{"formula": "self-trapped holes (a peroxide at charge +2) in amorphous In-Ga-Zn oxide (In:Ga:Zn = 1:3:6)", "case": "on atoms within a few Å of an O site at the top of the valence band, originally bonded to Ga at 1.87 Å, Zn at 1.94 Å, Zn at 1.95 Å, Zn at 2.24 Å", "xc": "HSE06", "remark": "a learned potential made the glass; not checked against measurements, and a related check on crystals missed; a single hole may be bound too weakly; one site in one model", "defect correlation energy U_eff [eV]": -0.77}
{"formula": "a-InGaZnO₄ at a low density of 5.24 g/cm³", "case": "O atom (bonded to 3 In and 1 Ga at 1.87 to 2.34 Å), defect-free, quenched sample 6", "xc": "LAK on r2SCAN geometries", "remark": "such values missed their lab check; a learned potential made the glass", "¹⁷O C_Q [MHz]": 1.59}
{"formula": "SiH₂I₂ on the Si(100)-(2×1):F surface, one F on every dimer atom", "case": "coverage 0.85 per nm², intact", "xc": "r2SCAN+rVV10", "remark": "not checked against measurements; at best metastable, as a reacted form is lower in r2SCAN+rVV10", "adsorption energy (negative if bound) [eV]": -0.38}
{"formula": "amorphous multicomponent oxide with In, Ga and Zn cations in a mole ratio of 4:2:3", "case": "O atom (of a hydroxyl; neighbours Zn at 1.97 Å (which has 4 O), In at 2.15 Å (5 O), Zn at 2.24 Å (4 O); H at 1.005 Å; 1.0 Å from the defect) at interstitial H (charge +1; as a hydroxyl; nearest metals Zn at 2.4 Å, In at 2.5 Å, Zn at 2.6 Å, In at 2.7 Å and Ga at 3.0 Å)", "xc": "r2SCAN ΔSCF", "remark": "a learned potential made the glass; without the cell's charged background, about 0.2 eV higher per unit of positive charge", "EB(O 1s) − ⟨EB(O 1s, defect-free film)⟩ [eV]": 1.54}
{"formula": "tetragonal Al₃Ti", "sg": "I4/mmm", "case": "Al vacancy (V_{Al}), the 2b Al site, D022 structure", "xc": "r2SCAN + defect scattering theory", "remark": "not checked against measurements", "direction-averaged residual resistivity per atomic percent in the dilute limit [μΩ cm per at.%]": 15.1, "dρ_0,a/dc (c → 0) [μΩ cm per at.%]": 8.78, "specific residual resistivity along the c axis (dilute limit) [μΩ cm per at.%]": 27.7}
{"formula": "amorphous HfO₂ with 6.7×10¹⁴ OH/cm²", "case": "reaction [C4H9S]* + HfCp2Cl2 → Cl* + [C4H9S]Hf(C5H5)2Cl (HfCp2Cl2 = dichlorobis(cyclopentadienyl)hafnium) at a full inhibitor layer of butanethiol (bound by BuSH + OH* → C4H9S* + H2O; 3.3 per nm²), 1.19 nm² cell", "xc": "rev-vdW-DF2//r2SCAN+rVV10", "remark": "not checked against measurements; one patch of a glass that a learned potential made; the separated products may be too high", "reaction energy to the fully separated products, referenced to the separated reactants [eV]": 0.57}
{"formula": "amorphous SiO₂ with 4.1×10¹⁴ OH/cm²", "case": "reaction O-H* + HfCp(OMe)3 → O-Hf(C5H5)(OMe)2* + MeOH (HfCp(OMe)3 = (cyclopentadienyl)trimethoxohafnium), 1.45 nm² cell, gas at 10 Pa", "xc": "transition-state theory on HSE06-D3(BJ)//r2SCAN+rVV10", "remark": "not checked against measurements; one patch of a glass that a learned potential made; the slab has a lower form", "EA (Arrhenius) for volatile product desorption at 250 °C [eV]": 0.41, "250 °C desorption rate constant of the gaseous product, as log10(k/s⁻¹)": 13.0}
{"formula": "GaN", "case": "N vacancy (V_{N}), charge +2, spin 1/2, about C3v symmetry", "xc": "r2SCAN on HSE06 geometries", "remark": "this charge is never the stable one", "total spin-up minus spin-down population of the Ga atoms [electrons]": 0.63, "total spin-up minus spin-down population of the N atoms [electrons]": 0.37}
{"formula": "neutral Y atom interacting with a neutral Cs atom in vacuum", "case": "lowest electronic state found, spin-unrestricted", "xc": "scalar-relativistic r2SCAN", "spin-squared expectation value ⟨S²⟩ at 1.4 Å": 6.01, "spin-squared expectation value ⟨S²⟩ at 1.5 Å": 1.01, "spin-squared expectation value ⟨S²⟩ at 1.6 Å": 1.01, "spin-squared expectation value ⟨S²⟩ at 1.8 Å": 2.20, "spin-squared expectation value ⟨S²⟩ at 2 Å": 2.05, "spin-squared expectation value ⟨S²⟩ at 2.2 Å": 2.04}
{"formula": "C on O's site in a stack of amorphous Al2O3 between Ru(0001) electrodes", "case": "1.3 Å from the electrode's outer plane at interface 1, at a site bonded to 2 Al + 1 Ru, 10.5×10¹³ per cm²", "xc": "r²SCAN", "remark": "one site in one model; the defect moves or rebonds away from this site", "Bader electrons gained by the electrode from the defect": 0.40, "shortest bond distance from the C atom, to a neighboring Ru [angstrom]": 1.97, "QTAIM atomic charge of C [e]": -1.11}
{"formula": "amorphous TiO₂ with 4.1×10¹⁴ OH/cm²", "case": "reaction O-H* + MoCl5 → O-MoCl4* + HCl at a full inhibitor layer of acetic acid (bound by AcOH + OH* → C2H3O2* + H2O; 4.1 per nm²), less one molecule per cell,, 1.46 nm² cell, gas at 10 Pa", "xc": "transition-state theory on optB88-vdW//r2SCAN+rVV10", "remark": "not checked against measurements; from a constrained structure, not a true saddle; one patch of a glass that a learned potential made; with estimated vibrations", "log10 of the site-normalized net reaction rate in s⁻¹ at 250 °C, with competing channels neglected": 4.1, "log10 of the site-normalized net reaction rate in s⁻¹ at 400 °C, with competing channels neglected": 4.1, "log10 of the site-normalized net reaction rate in s⁻¹ at 550 °C, with competing channels neglected": 3.9}
{"formula": "B3 AlP", "case": "Sn substitutional on Al (Sn_{Al}), charge +1, no free-carrier scattering, 1e20 defects/cm³, 300 K, relaxation-time approximation", "xc": "PBEsol (partly with r2SCAN force constants) + T-matrix and Boltzmann transport", "remark": "the same calculation in r2SCAN missed its lab check on dopants that give free carriers; the defect's scattering is probably a little low", "frequency below which phonons carry 50% of the heat [THz]": 3.3, "phonon MFP at 50% thermal conductivity accumulation [nm]": 80}
{"formula": "AlN(10-10) (clean surface)", "case": "C atom (in CH3O; bonded to 3 H and O) of reacted MeOH (split into CH3O (on Al) and H (on N)), coverage 1.08 per nm²", "xc": "PBEsol ΔSCF on r2SCAN+rVV10 geometries", "remark": "not checked against measurements; other products may be lower", "binding-energy shift of the C 1s XPS peak relative to C attached to 3 H and one O in gaseous methyl alcohol [eV]": -2.10}
{"formula": "dissociative attachment process e + TaCl₃Br → Cl + TaCl₂Br⁻ in the gas phase", "xc": "CCSD(T)//ωB97X-D3(BJ)", "remark": "not checked against measurements", "Eth (thermochemical, 0 K) [eV]": 2.88}
{"formula": "aqueous reaction H2O + H16GeSi9 (SMILES [SiH2]1[SiH]2[SiH2][SiH]3[SiH2][SiH]1[SiH2][SiH]([SiH2]2)[GeH2]3) → H18GeOSi9 (SMILES O[SiH]1[SiH2][SiH]2[SiH2][SiH]([GeH3])[SiH2][SiH]([SiH2]1)[SiH2]2)", "case": "undissociated molecules at 1 mol/L in pure water, no explicit solvent", "xc": "ωB97M-V/C-PCM//B3LYP-D4", "remark": "checked against only a few measurements", "G(products) − G(reactants) at 25 °C [kJ/mol]": -13.1}
{"formula": "CH₃C(CH₂)OH* → CH₃C(CH)OH* + H* on the Al-terminated RuAl(100) surface", "xc": "r2SCAN+rVV10//rev-vdW-DF2", "remark": "the same calculation in rev-vdW-DF2 missed its lab check", "activation energy from the adsorbed reactant [eV]": 1.65, "apparent activation barrier, referenced to the gas-phase reactant [eV]": 0.38}
{"formula": "GaAs(110) with one OH on each surface Ga atom and one H on each surface As atom", "case": "O atom (in ClMoO2; bonded to Mo; one of 2 alike) of the adsorbed product of the step O-H* + MoO2Cl2 → O-MoO2Cl* + HCl, coverage 0.74 per nm²", "xc": "r2SCAN on r2SCAN+rVV10 geometries", "remark": "the surface is metastable, as it has a lower form; the product may have lower forms", "O Bader charge (ground state) [e]": -0.87, "difference between the highest and lowest initial-state O 1s shifts of like atoms [eV]": 0.08}
{"formula": "reaction Rh(EtCp)(chd)* + H* → Rh(chd)* + EtCpH* on Rh(111)", "case": "EtCpH: 1-ethylcyclopentadiene, chd: 1,3-cyclohexadiene", "xc": "r2SCAN+rVV10//rev-vdW-DF2", "remark": "this method puts whole depositions too far uphill; the slab's lower magnetic state isn't used", "ΔEr (each adsorbed species calculated separately) [eV]": -1.51}
{"formula": "Si₃N₄(0001) (β phase) covered by NH₂ at 6.0 per nm² and NH at 6.0 per nm²", "case": "etch step (*N)SiF3 + NH3(g) → *NH + SiF3(NH2)(g) (NH3 breaking the last Si-N back bond; once the site has reacted with 2 HF), 1.50 nm² cell", "xc": "ωB97M-V//r2SCAN+rVV10 with a CCSD(T) cluster correction", "remark": "not checked against measurements", "binding energy of the reactant on the surface before reaction (negative if bound) [eV]": -0.53, "energy of the separated products relative to the separated reactants [eV]": 0.23}
{"formula": "B on Si's site with added H near the interface of amorphous SiO2 on amorphous InGaZnO4 (model 2)", "case": "3.0 Å into the amorphous SiO2 from interface 1", "xc": "HSE06", "remark": "one site in one model; shallow levels aren't counted", "charge state stable throughout the band gap of amorphous InGaZnO₄ [e]": 0.00}
{"formula": "polar Pca2₁ phase of HfO₂ with 3.12 cat.% Sr and compensating vacancies on 1.56% of O sites", "case": "(001) film at 0% biaxial strain, one quasi-random Hf31SrO63 cell", "xc": "r2SCAN+rVV10", "remark": "not checked against measurements", "mean static relative permittivity at constant strain": 21.0, "static dielectric constant normal to the film at fixed strain": 22.0, "average high-frequency dielectric constant ε∞": 4.68, "κ along the long axis a (static, fixed strain)": 18.9, "ε22(0), electronic plus ionic, at fixed strain": 22.2, "κ along the polar axis c (static, fixed strain)": 22.0}
{"formula": "amorphous indium-gallium oxide (1:1 In:Ga)", "case": "Ga atom (bonded to 5 O; 3.80 Å from the defect) at interstitial H (charge -1; as H on metal; nearest metals In at 1.8 Å, Ga at 2.1 Å, In at 2.3 Å, Ga at 3.3 Å and In at 3.4 Å)", "xc": "HSE06 on r2SCAN geometries", "remark": "such values missed their lab check; a learned potential made the glass; usually not the lowest form at this charge", "NQCC C_Q for Ga-71 [MHz]": 11.5}
{"formula": "the reaction SiO* → O* + Si* on Ir(211)", "xc": "non-spin-polarized r2SCAN+rVV10//rev-vdW-DF2", "remark": "the same calculation in rev-vdW-DF2 missed its lab check; these minima needn't be the lowest", "forward reaction barrier relative to the local minimum directly before the TS [eV]": 1.163, "activation energy for the back reaction from the local minimum just after the saddle point [eV]": 0.395}
{"formula": "amorphous multicomponent oxide with In, Ga and Zn cations in a mole ratio of 2:1:2", "case": "O atom (bonded to 1 In, 1 Ga and 1 Zn; 3.47 Å from the defect) at an O vacancy (charge +2; the missing O was bonded to 2 In, 1 Ga and 1 Zn; nearest metals Zn at 2.0 Å, Ga at 2.4 Å, In at 2.4 Å, In at 2.4 Å and Zn at 3.2 Å)", "xc": "r²SCAN", "remark": "such values missed their lab check; a learned potential made the glass; includes a lasting rearrangement of the glass", "¹⁷O C_Q [MHz]": 4.57, "EFG asymmetry parameter η": 0.27}
{"formula": "gaseous Nb(SiH3)F4", "xc": "PBE0-D3(BJ)", "distance from the central Nb to the ligand Si atom [angstrom]": 2.645, "smallest Nb-F interatomic distance, central atom to ligand [angstrom]": 1.837, "d_max(Nb-F), center to ligand [angstrom]": 1.864, "central Nb atomic charge from intrinsic atomic orbitals [e]": 1.85, "net atomic charge of the central niobium atom by Bader partitioning [e]": 2.56}
{"formula": "pair of neutral La atoms in vacuum", "case": "lowest electronic state found, spin-unrestricted", "xc": "scalar-relativistic Hartree-Fock", "remark": "unlike r2SCAN's", "N↑ − N↓ at 1.2 Å separation": 2, "N↑ − N↓ at 1.3 Å separation": 4, "N↑ − N↓ at 2.4 Å separation": 6}
{"formula": "aqueous-phase scission of the germanium–oxygen bond in Ge(OH)₃-OGe(OH)₃ (a molecular model for GeO₂) by H₃PO₄", "case": "3 further explicit waters, etchant at 1 mol/L, associative path", "xc": "ωB97M-V/SMD//B3LYP-D4", "remark": "this method missed its lab check; the change with temperature is unreliable", "activation free energy at 80 °C (largest rise from the reactants or any earlier minimum) [kJ/mol]": 53.3, "log10(k_Eyring/s⁻¹) per bond at 80 °C with 1 mol/L etchant": 5.0, "activation free energy at 160 °C (largest rise from the reactants or any earlier minimum) [kJ/mol]": 74.1, "log10(k_Eyring/s⁻¹) per bond at 160 °C with 1 mol/L etchant": 4.0}
{"formula": "tetragonal (P42/nmc) HfO2 with Eu on 12.5% of the cation sites and compensating vacancies on 3.12% of the O sites", "case": "stress-free, one quasi-random Hf28Eu4O62 cell", "xc": "r2SCAN+rVV10", "remark": "the tetragonal cell is distorted, and is tetragonal only on average", "effective coordination number of europium": 7.8, "mean bond length of europium atoms [angstrom]": 2.375, "effective coordination number of hafnium": 6.6, "mean bond length of hafnium atoms [angstrom]": 2.132, "effective coordination number of oxygen": 3.4, "mean bond length of oxygen atoms [angstrom]": 2.153}
{"formula": "initially bare RuO₂(110), after replacing 3.4 O per nm² by 2 Cl each", "case": "removal of one surface atom as RuCl(g), 1.18 nm² cell", "xc": "r2SCAN+rVV10", "remark": "not checked against measurements; an upper bound; its electronic state is in doubt", "removal energy at the easiest site found, with any ligands taken from the surface [eV]": 7.74}
{"formula": "Sn-substituted rutile TiO₂ (1 Sn_Ti per 8-f.u. cell)", "case": "(110) film clamped to the lattice of MoO2, space group Cm", "xc": "r2SCAN+rVV10", "remark": "not checked against measurements", "avg. bond distance for Ti [angstrom]": 1.916, "min. Ti bond length [angstrom]": 1.812, "Ti effective coordination number": 5.5, "greatest distance of any Ti atom from its ideal site [angstrom]": 0.30, "avg. bond distance for Sn [angstrom]": 2.030, "min. Sn bond length [angstrom]": 2.000}
{"formula": "zinc-blende BP", "sg": "F-43m", "case": "La substitutional on B (La_{B}), neutral, La relaxed off the site", "xc": "r²SCAN", "remark": "rough, as an atom is too loosely held to be harmonic", "smallest eigenvalue of the on-site force-constant matrix of La [eV/Å²]": 8.5, "La self-force constant in the principal direction of intermediate stiffness [eV/Å²]": 19.3, "La self-force constant along the stiffest principal axis [eV/Å²]": 22.4}
{"formula": "a-In-Zn-O (In:Zn = 1:2) containing an O_i defect", "case": "charge 0, as a peroxide ion, with O bonded to In at 2.23 Å, In at 2.32 Å, and O bonded to In at 2.19 Å, In at 2.29 Å, In at 2.41 Å", "xc": "r²SCAN", "remark": "a learned potential made the glass", "r(O–O) [angstrom]": 1.527, "harmonic wavenumber of the highest localised defect vibration (host immobilised) [1/cm]": 814, "mean Bader charge on those oxygen atoms [e]": -0.73}